Compound	Space group	Functional	Average Ag Bader charge [e]	Average Au Bader charge [e]	Average F Bader charge [e]
AuAg7F12	#71	DFT (r2SCAN)	0.94	1.46	-0.67